Computed values

| formula | symmetry | case | theory | remark | result | lab value |
|---|---|---|---|---|---|---|
| Zn3AgCu2 | P4/mmm, No. 123 | - | HSE06 | doubtful: it relaxed to a cell whose proportions differ from the given one's by over 8% | cell volume per atom 14.0 Å³ per atom | - |
| WTa5C6 | C222 | - | r²SCAN+SOC | - | cell volume per atom 13.7 Å³ per atom | - |
| ScFe4Au | F-43m, No. 216 | - | MACE-MPA-0 (machine-learned potential) | - | frequency of the lowest Γ-point optical mode (negative values denote imaginary frequencies) 98.29 cm^-1 | - |
| 8H-ZnS | P63mc | +1.6% biaxial strain in the (11-20) plane, other dimensions held | r²SCAN+D4 | - | calculated band-gap energy 2.52 eV | unstrained ZnS (8H, P63mc): band gap 3.83 eV |
| In3AlSb3As | Cm | -1.5% uniaxial strain along [100] | PBEsol | - | cell volume per atom 31.2 Å³ per atom | - |
| PtNiIrAl3 | P4mm, No. 99 | - | PBEsol | - | calculated band-gap energy 0.00 eV | - |
| TaW2MoCo2 | Fmm2, No. 42 | - | r2SCAN | - | cell volume per atom 14.2 Å³ per atom | - |
| Hg3ZnSeS2Te | Cm, No. 8 | - | PBEsol | - | formation enthalpy -0.28 eV/atom | - |